GGA-PBEsol predicts that MgRuCo2C (P4/mmm) (-1.5% biaxial strain in the (001) plane) has a total magnetic moment per atom of 0.07 μB per atom.